Measurements on YH2 (Fm-3m) find a formation enthalpy of -225 kJ/mol. Within MACE-MPA-0 (machine-learned potential), fcc yttrium dihydride is found to have a ΔEf of -0.78 eV/atom.